Calculations on CrMn2Ni in P4/mmm with PBEsol (remark: doubtful) yield an a of 2.890 Å and a c lattice constant of 5.432 Å.

With r2SCAN+D3(BJ), we obtain for VPtS4 in C2/m an a of 12.35 Å, a b lattice parameter of 3.414 Å, a c lattice constant of 11.92 Å, a density of 5.692 g/cm³, a mean nearest-neighbor separation of 2.342 Å and an angle between the a and c axes of the conventional cell of 119.6 deg.

Calculations on Ta17NiB12 in Amm2 with r²SCAN yield an a of 9.858 Å, a b lattice parameter of 8.649 Å and a c lattice constant of 8.763 Å.

With r²SCAN, we obtain for a Sb-on-Ta substitution (Sb_Ta) in TlCu2TaS4 in Pm (1 out of 4) an a of 5.560 Å, a b lattice parameter of 7.449 Å, a c lattice constant of 9.676 Å, an average distance from the dopant site to its 4 nearest neighbors of 2.351 Å and a relative change in mean atomic volume of 2.246 %.

With HSE06, we obtain for Ga4Al2N5P in R3 an a of 5.660 Å and a c lattice constant of 15.93 Å.

With r²SCAN, we obtain for a N-on-C substitution (N_C) in Nb4C2SiGe in P-6m2 (1 out of 8) an a of 3.247 Å, a c lattice constant of 12.37 Å, an average distance from the dopant site to its 6 nearest neighbors of 2.206 Å and a relative change in mean atomic volume of -0.139 %.

Calculations on InGaNSb in Pmn2_1 with r²SCAN yield an a of 3.862 Å, a b lattice parameter of 6.846 Å and a c lattice constant of 6.418 Å.

With PBEsol, we obtain for Co5Pd2Ni in R3m an a of 2.559 Å and a c lattice constant of 49.28 Å.

Calculations on an Ir-on-Nb substitution (Ir_Nb) in cubic double perovskite strontium aluminum niobate (1 out of 4) with r²SCAN yield an a of 7.776 Å, an average distance from the dopant site to its 6 nearest neighbors of 1.972 Å and a relative change in mean atomic volume of -0.522 %.

With HSE06+D3, we obtain for InSnSe3 in P-31m an a of 6.772 Å, a c lattice constant of 7.120 Å, a density of 5.525 g/cm³, a mean nearest-neighbor separation of 2.592 Å and an average spacing between neighboring layers of 7.120 Å.

With PBEsol, we obtain for a Zn-on-Pd substitution (Zn_Pd) (next to 6 Ga and 3 U) in UPdGa in P-62m (11.1% Zn substitution) an a of 6.800 Å, a c lattice constant of 4.165 Å, an average distance from the dopant site to its 9 nearest neighbors of 2.748 Å and a relative change in mean atomic volume of 0.436 %.

Calculations on a Cd-on-Ga substitution (Cd_Ga) in GaAl3Sb4 in P3m1 (1 out of 4) with r²SCAN yield an a of 4.356 Å, a c lattice constant of 14.45 Å, an average distance from the dopant site to its 4 nearest neighbors of 2.772 Å and a relative change in mean atomic volume of 0.906 %.